Simulation summary

ordered Hf0.8Zr0.2N (space group R3m, rhombohedral) | r2SCAN meta-GGA | magnetic moment 0.00 μB per atom
NiAsSe (space group P213) | r2SCAN+rVV10 | magnetic moment 0.00 μB per atom
LiTl4F5 (space group I4/m, tetragonal) | r2SCAN+rVV10 | magnetic moment 0.00 μB per atom
Zr3InC (space group Pm-3m, cubic) | r2SCAN meta-GGA | magnetic moment 0.00 μB per atom
Ac2Ga2Te (space group R-3m) | rev-vdW-DF2 | magnetic moment 0.00 μB per atom
CuSnON (space group Pmc21) | HSE06 hybrid DFT | magnetic moment 0.00 μB per atom
NiCrO4·H2O (space group C2/c, monoclinic) | r2SCAN+U | magnetic moment 0.00 μB per atom
Sb5Se (space group Cm, monoclinic) | r2SCAN meta-GGA | magnetic moment 0.00 μB per atom
HfSnSe3 (space group Pnma) | r2SCAN+rVV10 | magnetic moment 0.00 μB per atom
InWO4 (space group C2/m, monoclinic) | r2SCAN meta-GGA | magnetic moment 0.00 μB per atom
Ti3Si (space group P42/n) | DFT (PBEsol) | magnetic moment 0.00 μB per atom
YMn4Al8 (space group I4/mmm) | r2SCAN meta-GGA | magnetic moment 0.00 μB per atom
rocksalt magnesium selenide | HSEsol | magnetic moment 0.00 μB per atom
Sr2SnS4 (space group Pnma) | HSE06 hybrid DFT | magnetic moment 0.00 μB per atom
K2CuVS4 (space group Fddd, orthorhombic) | r2SCAN meta-GGA | magnetic moment 0.00 μB per atom
BaTi4O9 (barium tetratitanate) (space group Pmmn, orthorhombic) | r2SCAN meta-GGA | magnetic moment 0.00 μB per atom